Computed values

r²SCAN + T-matrix gives a niobium-for-carbon substitution in 4H-SiC (P6_3mc, No. 186) (4H polytype, quasi-cubic (k) C site, charge +1, Nb relaxed off the site) (remark: not checked against measurements; the defect's scattering is probably a little low; a weak resonance can come from the cell's size) a resonant phonon-scattering frequency of 3.9 THz. PBEsol on HSE06 geometries gives interstitial chromium complexed with a substitutional germanium impurity in Si (charge +1, spin 5/2, about C2v symmetry, nucleus: Si with 4 Si at 2.35 to 2.42 Å and 1 Cr at 2.74 Å, 2.74 Å from the atom with the most spin) a net spin on the atom (in its Voronoi cell) of 0.073 electrons. transition-state theory on rev-vdW-DF2//r²SCAN+rVV10 gives the reaction [C2H5O]* + Hf(NMe2)4 → NMe2* + [C2H5O]Hf(NMe2)3 (Hf(NMe2)4 = tetrakis(dimethylamido)hafnium) at a full inhibitor layer of ethanol (bound by EtOH + OH* → C2H5O* + H2O; 3.4 per nm²), less one molecule per cell, on amorphous MoO3 with 4.1 OH per nm² (a model of molybdenum's native oxide) (1.46 nm² cell, gas at 10 Pa) (remark: not checked against measurements; a higher saddle may lie on the way; a structure isn't fully relaxed; from a constrained structure, not a true saddle; its electronic state is in doubt; one patch of a glass that a learned potential made; with estimated vibrations) a log10 of the net rate per site in s⁻¹, ignoring competing reactions (150 °C) of 4.1, a log10 of the net rate per site in s⁻¹, ignoring competing reactions (250 °C) of 4.1 and a log10 of the net rate per site in s⁻¹, ignoring competing reactions (350 °C) of 4.0. CCSD(T) with measured sublimation enthalpies and rev-vdW-DF2's formation energy of the solid gives the reaction RuH2(PF3)4(g) + SiH3N(CH3)2(g) → RuSi(s) + 4 PF3(g) + CH3NCH2(g) + 3 H2(g) a reaction enthalpy at 298 K of 2.19 eV. r2SCAN predicts that an O atom (bonded to 2 In and 1 Ga; 2.69 Å from the defect) at interstitial H (charge +1; as a hydroxyl; nearest metals Zn at 2.4 Å, In at 2.6 Å, Ga at 2.7 Å, In at 3.1 Å and In at 3.1 Å) in amorphous In-Ga-Zn oxide (In:Ga:Zn = 3:1:1) (remark: such values missed their lab check; a learned potential made the glass; the sign means little, as η is near 1) has a quadrupole coupling C_Q of ¹⁷O of -4.64 MHz and a field-gradient asymmetry η of 0.98. RPBE on r²SCAN+rVV10 geometries gives Mn single atom on pristine 1T-phase HfSe2 monolayer, free-standing (remark: the same calculation in r2SCAN+rVV10 missed its lab check; may not be converged) a binding energy (at its deepest site, against the free atom, positive if bound) of 1.81 eV and an energy relative to the free atom (at the transition state for passing through) of 0.01 eV. detailed balance with unit sticking on rev-vdW-DF2 predicts that CH3NH2 adsorbed on Co/Si-terminated CoSi(100) (remark: this method missed its lab check on binding energies) has a log10 of the desorption rate constant in s⁻¹ (200 °C) of 2.4, a log10 of the desorption rate constant in s⁻¹ (300 °C) of 4.9 and a log10 of the desorption rate constant in s⁻¹ (400 °C) of 6.6. HSE06 ΔSCF on r²SCAN geometries predicts that an O atom (of a hydroxyl; neighbours Zn at 2.05 Å (which has 4 O), In at 2.16 Å (5 O); H at 0.962 Å; 0.96 Å from the defect) at interstitial H (charge -1; as a hydroxyl; nearest metals Zn at 2.7 Å, In at 2.8 Å, Ga at 2.8 Å, In at 3.0 Å and Zn at 3.1 Å) in a-InGaZnO4 (low density, 5.24 g/cc) (remark: a learned potential made the glass; metals trap two of the electrons, and in HSE06 such forms are almost never as stable as charge +1; includes a lasting rearrangement of the glass; without the cell's charged background, about 0.2 eV higher per unit of positive charge) has a core-level O 1s binding-energy shift (relative to its element's mean in the defect-free film) of 1.22 eV.